Simulation summary

According to HSE, Li2ThBr6 (space group No. 162) has a calculated layer band gap of 5.56 eV.